crystal  space group  case  functional  result
Hf2SnS6  P-3m1  -  r²SCAN+rVV10  magnetic moment 0.00 μB/atom
Ta3W2GeC4  P-6m2  ISPIN = 1  r2SCAN meta-GGA  average volume per atom 11.9 A^3/atom